Computed values

Formula & System & Method & Atomic spin population (Voronoi partitioning) [electrons] \\
\hline
Si (silicon) & complex formed by substitutional C and a N interstitial, charge 0, spin 1/2, about C1 symmetry, nucleus: Si with 1 N at 1.79 Å and 3 Si at 2.33 to 2.45 Å, 3.05 Å from the atom with the most spin & PBEsol on HSE06 geometries & 0.016 \\